At the r²SCAN+U level, Na3Co(CO3)(PO4) (P2_1) shows a bulk modulus of 71 GPa.
According to HSE06 hybrid DFT, PrAuPb (P6_3/mmc) (remark: 4f levels left out) has a calculated E_gap of 0.0 eV.
At the HSE06 hybrid DFT level, Ba2LuFeO6 (Fm-3m) shows a highest Fe on-site moment magnitude within atom-centered spheres of 2.77 μB.
At the r2SCAN meta-GGA level, K2CaNpF8 (I-4m2) shows a NN Np–F separation of 2.29 Å, a NN Ca–F separation of 2.42 Å and a NN K–F separation of 2.60 Å.
According to r2SCAN meta-GGA, GdY2Cu3In3 (Amm2) has a principal component of the electric field gradient at the gadolinium site of -4.74 ×10²¹ V/m², a ηQ(Gd) of 0.82, a size of the Gd NMR quadrupolar coupling CQ of 146 MHz, a Gd NQR frequency ν_NQR (highest line) of 80.5 MHz, a principal component of the electric field gradient at the yttrium site of -2.64 ×10²¹ V/m² and a ηQ(Y) of 0.53.
At the r2SCAN meta-GGA level, Sc3FeGa5 (Amm2) shows an average QTAIM atomic volume of Sc of 11.8 Å3, an average QTAIM atomic volume of Fe of 15.8 Å3 and an average QTAIM atomic volume of Ga of 20.7 Å3.
According to r²SCAN+rVV10, CsRbAuSb (P2_1/m) has a principal component of the electric field gradient at the cesium site of -6.20 ×10²¹ V/m², a ηQ(Cs) of 0.70, a size of the Cs NMR quadrupolar coupling CQ of 0.514 MHz, a Cs NQR frequency ν_NQR (highest line) of 0.105 MHz, a principal component of the electric field gradient at the rubidium site of 0.53 ×10²¹ V/m² and a ηQ(Rb) of 0.50.
According to r²SCAN+rVV10, Bi4SnS7 (Cm) has a 3p orbital population per S atom (occupied states) of 4.7 and a band center ε_3p − E_VBM of occupied S states of -3.11 eV.